Simulation summary

According to PBE0-D3(BJ)/SMD//B3LYP-D4, the aqueous cleavage of the Si-O bond of Si(OSiH3)2F-OSiH3 (a cluster model of SiO2) by H2PO4⁻ (3 further explicit waters, etchant at 1 mol/L, associative path) (remark: this method missed its lab check; in ωB97M-V/SMD it lies below a neighboring minimum, so is no barrier from that side) has a G(TS1) − G(separated reactants) for Si–O formation at 25 °C of 37.4 kJ/mol. At the LC-ωPBE-D3(BJ)/SMD//B3LYP-D4 level, Ga–As oxidation by Br$_{2}$(aq) in GaAs modeled as the Ga(OH)$_{2}$(H$_{2}$O)-AsH$_{2}$ cluster (3 extra explicit H2O, [etchant] = 1 M, multistep oxidation pathway) (remark: this method missed its lab check; no saddle was found, so a constrained structure stands in for it; includes the metal's uptake of water; the metal may hold too few waters) shows a Gibbs energy of the first transition state relative to the separated reactants (As-Br forms and Br-Br breaks, 25 °C) of 10.6 kJ/mol. At the LC-ωPBE-D3(BJ)/SMD//B3LYP-D4 level, the aqueous etch step in which water breaks the Si-O bond of the Ga-silicate cluster Si(OH)$_{3}$-OGa(OH)$_{2}$(H$_{2}$O) with the aid of H$_{3}$PO$_{4}$ (extra explicit waters: 3, etchant: 1 M, mechanism: associative) (remark: this method missed its lab check; in ωB97M-V/SMD it lies below a neighboring minimum, so is no barrier from that side; includes the metal's uptake of water; the metal may hold too few waters; forms with a further bridge, which can be much lower, were left out) shows a G(TS1) − G(separated reactants) for Si–O formation at 25 °C of 43.4 kJ/mol. At the ωB97M-V/SMD//B3LYP-D4 level, the aqueous cleavage of the Hf-O bond of Hf(OH)3-OTi(OH)3 (a cluster model of doped or mixed HfO2) by HF2⁻ (microsolvated by 3 extra waters, 1 mol/L etchant, metal binds the entering ligand first) (remark: this method missed its lab check; the vibrations don't confirm a saddle; includes the metal's uptake of water; the metal may hold too few waters; forms with a further bridge, which can be much lower, were left out) shows a G(TS1) − G(separated reactants) for Hf–F formation at 25 °C of -11.3 kJ/mol.